First-principles data

When Tl2SiTe3 [Pnma] is calculated with r2SCAN+rVV10, the enthalpy of formation is -0.2 eV per atom.
When the (112) facet of SrAg2Si2 [I4/mmm] is calculated with r²SCAN, the γ_surf is 0.9 J/m².